Computed values

r²SCAN predicts that Cu2SiS3 (space group Fdd2) has an isochoric specific heat capacity (298 K) of 0.519 J/(g K). r2SCAN+U predicts that Ag3 Co1 F6 (space group P21/c) has a calculated bandgap energy of 1.13 eV. r2SCAN + spin-orbit coupling gives negative charge carriers (e⁻) in Be1 Cd3 Se4 (space group P-43m) a Seebeck coefficient α for a doping density of 1e+18/cm³ at 900 K of -393 μV/K, a Seebeck coefficient α for a doping density of 1e+19/cm³ at 900 K of -205 μV/K and a Seebeck coefficient α for a doping density of 1e+20/cm³ at 900 K of -71 μV/K. r2SCAN+U gives Bi1 Co1 O6 Se1 (space group P-31c) a u_rms,∥c(Bi, 298 K) of 0.075 Å, a root mean square atomic displacement (Bi, ⊥ c, 298 K) of 0.076 Å, a u_rms,∥c(Co, 298 K) of 0.066 Å, a root mean square atomic displacement (Co, ⊥ c, 298 K) of 0.052 Å, a u_rms,∥c(Se, 298 K) of 0.062 Å and a root mean square atomic displacement (Se, ⊥ c, 298 K) of 0.053 Å. r2SCAN+U predicts that Fe1 Ni1 O5 P1 (space group Pnma) has an isochoric specific heat capacity (298 K) of 0.605 J/(g K). r²SCAN gives ZnCo2S4 (space group Fd-3m) (at 300 K) a percentage ratio of third-order to harmonic forces under classical thermal sampling of 14, a percent of heat-carrying phonon scattering due to four-phonon processes of 4 and a percentage of lattice thermal conductivity from wave-like tunnelling of 1. r²SCAN gives Ba3 Mo1 O9 Y2 (space group C2/c) a high-frequency dielectric constant ε∞ of 4.50, a lattice contribution to the permittivity ε_latt of 36.8, a n of 2.12, a Δn of 0.021, a sub-bandgap reflectance of 0.129 and an electronic polarisability of 29.7 Å³ per formula unit. r2SCAN+U predicts that Mn3B7O13F (space group R3c) has a Mn RMS displacement per axis at 0 K of 0.044 Å, a B RMS displacement per axis at 0 K of 0.049 Å, an O RMS displacement per axis at 0 K of 0.049 Å and a F RMS displacement per axis at 0 K of 0.065 Å. r²SCAN predicts that H6 Na1 Rh1 Sr1 (space group F-43m) (remark: without LO-TO splitting) has an ω_max(Γ) of 1930 cm^-1. r2SCAN + spin-orbit coupling predicts that electrons in BiSbTe3 (space group P21/m) (remark: The undoped crystal's own electrons and holes change the coefficient by 10 μV/K or more up to 10¹⁸ per cm³ at 300 K, up to 10¹⁹ at 600 K and up to 10²⁰ at 900 K, and the second set's often at heavier doping and lower temperature too. Those values hang on the gap, and on giving electrons and holes the same relaxation time. r2SCAN usually makes a gap too narrow. HSE06 gives these bands a gap of 0.33 eV) has a peak thermoelectric power factor per relaxation time at room temperature of 8.0 ×10¹⁰ W/(m K² s), a peak thermoelectric power factor per relaxation time at 600 K of 16 ×10¹⁰ W/(m K² s) and a peak thermoelectric power factor per relaxation time at 900 K of 18 ×10¹⁰ W/(m K² s). r²SCAN predicts that EuAl3(BO3)4 (space group C2) (remark: without LO-TO splitting) has an ω_max(Γ) of 1374 cm^-1. r2SCAN+rVV10 and r2SCAN predicts that InSn(BF4)F2 (space group C2) has a mean optical dielectric constant of 2.53.